Compound	Symmetry	Theory	Volume [Å3/atom]
SnAl₂BaO₆	#148	vdW-DF2	15.2
Pt₃Ti₂	#139	PET-OMat-S (machine-learned potential)	15.5